Pb₂ZrTiO₆(110) [perovskite (100)] with an AlAs(100) overlayer was studied in r2SCAN+rVV10, where its ideal work of separation equals 1.77 J/m2, its d_min (film–substrate) equals 1.83 Å and its interface dipole barrier equals 2.17 eV.
Within r2SCAN+rVV10, Fm-3m VN(100) on Pm-3m NiAl(110) is found to have an ideal work of separation of 1.77 J/m2, a d_min (film–substrate) of 1.93 Å and a work function difference (film minus the substrate) of -1.15 eV.